{"formula": "cubic B6Co21Fe2", "sg": "No. 225", "case": "neutral B monovacancy, simulation box of 29 atoms", "xc": "DFT (PBE)", "density of states within about 0.4 eV of the Fermi energy [states/eV per atom]": 1.103, "spin polarization P close to the Fermi level [%]": -58.56, "total spin magnetic moment of the cell [μ_B]": 32.28, "largest single-site spin moment (m_max) [μ_B]": 2.858}
{"formula": "rhombohedral AgBr2Cu", "sg": "No. 160", "case": "(11-20) facet, 4.1 Å slab", "xc": "PET-OMat-S (machine-learned potential)", "specific surface energy [J/m2]": 0.1}
{"formula": "HfMo2", "sg": "Fd-3m", "case": "Zn substituting for Mo, 1 in 16", "xc": "DFT (PBEsol)", "density of states within about 0.4 eV of the Fermi energy [states/eV per atom]": 0.697}
{"formula": "Au2InGa2", "sg": "P63/mmc", "case": "Cd substituting for In, 1 in 6", "xc": "MACE-MPA-0 (machine-learned potential)", "substitutional energy [eV]": 0.1}
{"formula": "Li2GeO3", "sg": "Cmc21", "case": "(100) surface, 14.5 Å film", "xc": "r2SCAN meta-GGA", "EA [eV]": 2.0}
{"formula": "w-boron nitride", "case": "(11-20) facet, 10.2 Å slab", "xc": "HSEsol", "EA [eV]": 2.2, "experiment": "BN (cubic, F-43m): electron affinity -0.3 eV"}
{"formula": "monoclinic HfMoO8TiW", "sg": "No. 6", "xc": "DFT (PBE)", "magnetization M [μ_B/atom]": 0.1}
{"formula": "hexagonal AsBiNi2", "sg": "No. 187", "case": "(11-20) facet, 7.6 Å slab", "xc": "PET-OMat-S (machine-learned potential)", "specific surface energy [J/m2]": 0.7}
{"formula": "bcc metallic lithium", "case": "(110) facet, 9.7 Å slab", "xc": "DFT (PBE)", "electron work function [eV]": 3.3, "experiment": "Li (bcc, Im-3m): work function 2.9 eV (polycrystal, field emission)"}
{"formula": "monoclinic AlGaN2", "sg": "No. 8", "case": "Cd atom occupying an Al lattice site (site 2 of 3), 1 of 9 replaced", "xc": "WC", "remark": "doubtful: a missing or small moment may come from starting with too little spin, or none", "total spin magnetic moment of the cell [μ_B]": 0.000, "largest single-site spin moment (m_max) [μ_B]": 0.000}
{"formula": "HfTiS2Se2", "sg": "P2/m", "case": "sheet, 3 layers", "xc": "r²SCAN+D3(BJ)", "ionization potential [eV]": 5.9}
{"formula": "Pt3Cd", "sg": "Pm-3m", "case": "(111) surface, 11.5 Å film", "xc": "vdW-DF-C09", "electron work function [eV]": 5.1}
{"formula": "D0a Ni3Ta", "case": "(100) facet, 6.4 Å slab", "xc": "DFT (PBEsol)", "electron work function [eV]": 4.7}
{"formula": "tetragonal CMo2NTi2", "sg": "No. 119", "xc": "PET-OMat-S (machine-learned potential)", "C44 [GPa]": 62.35, "ν_VRH": 0.315, "speed of sound (longitudinal, polycrystalline) [km s⁻¹]": 6.646, "speed of sound (shear waves, polycrystal) [km s⁻¹]": 3.454, "Debye temperature (elastic) [K]": 492.4}
{"formula": "GeSi2N4", "sg": "Pm", "case": "C substituting for N (site 4 of 8), 6.25% C", "xc": "DFT (PBEsol)", "a-axis length [Å]": 7.769, "b [Å]": 2.980, "c [Å]": 7.765, "average bond length at the dopant site (3 nearest neighbors) [Å]": 1.830, "ΔV/V (per-atom volumes) [%]": 1.138}
{"formula": "B20 rhodium monogermanide", "case": "(001) facet, 12.1 Å slab", "xc": "r2SCAN meta-GGA", "specific surface energy [J/m2]": 1.3}
{"formula": "triclinic Ge5N16Si7", "sg": "No. 1", "xc": "DFT (PBEsol)", "a-axis length [Å]": 5.761, "b [Å]": 7.938, "c [Å]": 7.969}
{"formula": "rhombohedral AsGaPTl", "sg": "No. 160", "case": "(11-20) facet, 6.2 Å slab", "xc": "SCAN", "calculated energy gap [eV]": 0.5}
{"formula": "BiSc3Se2Te4", "case": "free-standing 2D crystal", "xc": "revTPSS", "remark": "doubtful", "EA [eV]": 5.0}
{"formula": "GaAl4As5", "sg": "Imm2", "case": "(100) surface, 8.0 Å film", "xc": "HSE06@PBE", "calculated energy gap [eV]": 1.8}
{"formula": "tetragonal hafnium dioxide (HfO2)", "sg": "No. 137", "case": "(100) facet, 5.4 Å slab", "xc": "DFT (PBEsol)", "remark": "doubtful: it includes the strain energy of another functional's geometry", "specific surface energy [J/m2]": 1.9}
{"formula": "tetragonal BiKZn", "sg": "No. 129", "case": "neutral Zn monovacancy, 24-atom supercell, elemental reference states", "xc": "PET-OMAD-S (machine-learned potential)", "E_form [eV]": 0.8}
{"formula": "tetragonal FeNi3", "sg": "No. 139", "xc": "PW91", "magnetization M [μ_B/atom]": 1.2, "experiment": "Fe0.25Ni0.75 (Pm-3m): saturation moment per atom 1.22 μB (single crystal, 300 K, atomically ordered, volume magnetization)"}
{"formula": "TiPdSi2", "sg": "Pmc21", "case": "(010) surface, 9.5 Å film", "xc": "DFT (PBEsol)", "electron work function [eV]": 4.7}
{"formula": "L12 In3Sc", "case": "(111) facet, 7.7 Å slab", "xc": "DFT (PBE)", "remark": "doubtful", "density of states within about 0.2 eV of the Fermi energy [states/eV per atom]": 0.674}
{"formula": "orthorhombic HfN6NbTi2Zr2", "sg": "No. 38", "xc": "PET-MAD-S 1.6 (machine-learned potential)", "G_VRH [GPa]": 113.3, "modulus of elasticity (Hill average) [GPa]": 290.7, "maximum zone-centre phonon frequency ω_max of the modelled cell [1/cm]": 612.2, "formation energy referenced to the I4mm phases of HfZrTiN3 and NbZrTiN3 [meV per atom]": 2.535}
{"formula": "alpha-trisilicon tetranitride", "sg": "No. 159", "case": "O atom occupying a N lattice site (site 4 of 4), 1 of 16 replaced", "xc": "revPBE", "remark": "doubtful: it includes the strain energy of another functional's geometry", "substitutional energy [eV]": 1.7}
{"formula": "orthorhombic SSeSn2", "sg": "No. 31", "case": "neutral antisite S on the Se sublattice, 32-atom supercell, elemental reference states", "xc": "rVV10", "E_form [eV]": -0.3}
{"formula": "Cu3Au-type Cu3Pt", "case": "(111) facet, 4.3 Å slab", "xc": "DFT (PBEsol)", "remark": "doubtful", "density of states within about 0.2 eV of the Fermi energy [states/eV per atom]": 0.470}
{"formula": "orthorhombic GaIn2P3", "sg": "No. 44", "case": "(100) facet, 6.0 Å slab", "xc": "DFT-LDA", "specific surface energy [J/m2]": 0.9}
{"formula": "orthorhombic ORb", "sg": "No. 71", "case": "(010) facet, 11.9 Å slab", "xc": "r2SCAN meta-GGA", "mean nearest-neighbour distance [Å]": 2.142, "z_max − z_min of the slab's atomic positions [Å]": 10.27, "minimum atomic pair distance r_min [Å]": 1.519}
{"formula": "Fe3Ni2", "sg": "C2/m", "case": "(001) surface, 5.5 Å film", "xc": "DFT (PBE)", "mean nearest-neighbour distance [Å]": 2.433, "z_max − z_min of the slab's atomic positions [Å]": 4.215, "minimum atomic pair distance r_min [Å]": 2.425}